[r2SCAN+rVV10 with HSE06 band edges] tetragonal AlInAs2(100) [zincblende (110)] with a rhombohedral thallium bismuth telluride (01-12) overlayer: CBO (TlBiTe2 relative to AlInAs2) = -1.08 eV
[r2SCAN+rVV10 with HSE06 band edges] tetragonal InGaSb2(001) [zincblende (100)] with an orthorhombic thorium diselenide (100) overlayer: VBO (ThSe2 relative to InGaSb2) = -1.42 eV, CBO (ThSe2 relative to InGaSb2) = -0.48 eV
[r2SCAN+rVV10 with HSE06 band edges] cubic boron arsenide (110) with a monoclinic zirconium triselenide (001) overlayer: VBO (ZrSe3 relative to BAs) = -0.44 eV, CBO (ZrSe3 relative to BAs) = -1.25 eV
[r2SCAN+rVV10 with HSE06 band edges] Pm-3m NiAl(110) on P-4m2 Si3Ge(112) [diamond structure (110)] (remark: this method failed a lab check: a barrier's change between two metals on one substrate): Schottky barrier height for electrons = 0.19 eV, Schottky barrier height for holes = 0.63 eV
[r2SCAN+rVV10 with HSE06 band edges] ML α-In2Se3 (tetrahedral indium down)/platinum(110) interface (remark: the sheet didn't stay whole; this method failed a lab check: a barrier's change between two contacts, against spectra): Schottky barrier height for electrons = 0.114 eV, Schottky barrier height for holes = 1.423 eV
[HSE06 with r2SCAN's spin-orbit shift] SnSe2 on WTe2 (remark: unreliable, as it has next to no gap): computed Eg(WTe2) = 1.139 eV, computed Eg(SnSe2) = 1.452 eV
[r2SCAN+rVV10] ML tin diselenide/yttrium(0001) interface (remark: the sheet didn't stay whole): unrelaxed work of separation W_sep = 8.464 J m-2, interlayer distance = 0.974 Å, work function Φ of the contact = 3.335 eV, vacuum-level shift ΔE_vac upon sheet adsorption = 1.676 eV
[r2SCAN with HSE06 band edges] interface between Lu5Si3 and 4H-SiC(0001) (remark: this method failed its lab check): Schottky barrier height for electrons = 1.37 eV, Schottky barrier height for holes = 1.76 eV
[r2SCAN+rVV10] palladium(001) deposited on tantalum(V) nitride (110): interfacial distance = 1.67 Å
[r2SCAN+rVV10] chromium(110) deposited on corundum-type gallium oxide (01−12): interfacial distance = 1.12 Å
[DFT-r2SCAN] Cl in an interstitial site at the interface between NiGe(010) and the Ge(001) substrate, 1.55·10¹⁴ at./cm² (remark: another sort of site lies lower; a nearly equal site gives another shift; a lone dopant may differ; an idealized interface; this method failed its lab check): ΔE (interstitial in Ge bulk minus main interface site) = 1.71 eV, interfacial interstitial energy relative to the main interface site = 0.00 eV, energy difference ΔE for Ge-site substitution in the first Ge atomic layer, measured from the main interface site = -0.77 eV, energy of an interstitial in bulk NiGe relative to the main interface site = 2.86 eV, E(Ge site, bulk NiGe) − E(main interface site) = 1.12 eV
[r2SCAN+rVV10] orthorhombic Ag2GeS3(110) covered by rhombohedral bismuth(01-12): shortest nearest-neighbor distance across the interface = 2.82 Å, dipole potential step across the interface = -1.29 eV